DFT results

According to r2SCAN, LaScCO in R3m (remark: doubtful: it includes the strain energy of another functional's geometry) has an E_form of -1.77 eV/atom.
According to AM05, cubic MnFeIn₄O₈ in F4̄3m, cubic (+2% (001) biaxial strain) (remark: not the ground state) has a maximum spin magnetic moment on a single atom of 3.962 Bohr magnetons.
At the PBEsol level, trigonal SrZn₂Sb₂ in P3̄m1, trigonal (-3% uniaxial deformation along [112̄0]) shows a density of states within about 0.2 eV of the Fermi energy of 0.041 states/eV per atom, an E_strain of 5.847 meV/atom and a uniaxial stress (+ tensile, − compressive) of -2.288 GPa.
According to PBEsol, Cs2InBiCl6 in P4/mmm (on the lattice of Cs2AuBiCl6) has a mean nearest-neighbour (NN) spacing of 2.871 angstrom and a ⟨d⟩ from the In site to its 6 NNs of 2.713 angstrom.
According to r2SCAN, cubic perovskite SrTaO3 in Pm-3m has a lowest ω_opt(Γ) (< 0 if imaginary) of 92.75 1/cm.
At the LDA level, α-SnO shows a density of states within about 0.2 eV of the Fermi energy of 0.050 states/eV per atom, an isotropic shear modulus μ (Hill approximation) of 28.64 GPa, a Hill-averaged Young's modulus of 70.71 GPa, a second-order elastic constant C11 of 101.2 GPa and a second-order elastic constant C12 of 84.90 GPa.
At the PET-OMat-S (machine-learned potential) level, HfVMo2 in P2/m shows an atomic volume of 16.5 A^3/atom.
According to r2SCAN, trigonal ScAlBN₃ in P3m1, trigonal (lattice fixed to that of GaAlBN₃) (remark: without LO-TO splitting) has an ω_max(Γ) of 1150 1/cm.
At the PBEsol level, tetragonal Ba₂FeNbO₆ in P4/mmm, tetragonal (+1.6% (110) biaxial strain) shows an atomic volume of 13.4 A^3/atom.
At the PBEsol level, Y2ScInN4 in P2/m (-2.4% biaxial strain in the (001) plane) shows an effective mass of electrons of 0.24 m₀.
According to GLLB-SC, trigonal Cd₂BeS₂Se in P3m1, trigonal has a hole effective mass (harmonic mean over directions) of 0.472 m₀.
At the SevenNet-l3i5 (machine-learned potential) level, tetragonal ZrMnAuIn in P4mm, tetragonal (remark: doubtful: it relaxed to a cell whose proportions differ from the given one's by over 8%) shows an atomic volume of 18.6 A^3/atom.
According to AM05, tetragonal Ba₂RuMnBi₄ in I4̄m2, tetragonal (remark: doubtful: it includes the strain energy of another functional's geometry) has an E_form of -0.13 eV/atom.
According to MACE-MPA-0 (machine-learned potential), tetragonal Ni₂MnGa in I4/mmm, tetragonal has an atomic volume of 12.2 A^3/atom.
According to PBE, orthorhombic Ag₂NiSn in Pmmn, orthorhombic (remark: doubtful: it includes the strain energy of another functional's geometry) has an E_form of 0.07 eV/atom.
According to PBE+D3(BJ), half-Heusler MgAuSn has a density of states within about 0.2 eV of the Fermi energy of 0.325 states/eV per atom, a mean Fermi velocity ⟨vF⟩ of 10.58 10⁵ m/s, an isotropic shear modulus μ (Hill approximation) of 23.08 GPa, a Hill-averaged Young's modulus of 62.69 GPa, a second-order elastic constant C11 of 106.8 GPa and a second-order elastic constant C12 of 57.19 GPa.
According to PET-OMAD-S (machine-learned potential), trigonal MnCo₂ in P3̄m1, trigonal has a lowest ω_opt(Γ) (< 0 if imaginary) of 135.2 1/cm.
According to PBE, a 2D form of Mo₂SSe₃ (remark: without LO-TO splitting) has an ω_max(Γ) of 401 1/cm.
At the SCAN level, monoclinic Au₂CuSn₃ in C2/m, monoclinic shows a density of states within about 0.4 eV of the Fermi energy of 0.350 states/eV per atom.
At the r2SCAN level, trigonal TaSi₃C₄ in P3m1, trigonal shows a cell length a of 3.138 angstrom, a unit-cell parameter c of 21.14 angstrom, a ρ of 5.769 g/cm3, a mean nearest-neighbour (NN) spacing of 1.926 angstrom, a shortest Si nearest-neighbour distance of 1.886 angstrom and a longest Si–neighbour distance in the first coordination sphere of 1.917 angstrom.
According to mBJ, tetragonal GeSnS₂ in P4mm, tetragonal has an effective mass of electrons of 0.52 m₀.
According to EAM (force field), Fe2PtPd in P4/mmm has an atomic volume of 13.1 A^3/atom.
According to PBEsol, tetragonal Al₂GaAs₃ in I4̄m2, tetragonal has a bulk modulus B of 71 GPa.
At the PBE level, cubic MgZnAl₄O₈ in F4̄3m, cubic (+1.5% (001) biaxial strain) shows an effective mass of electrons of 0.35 m₀.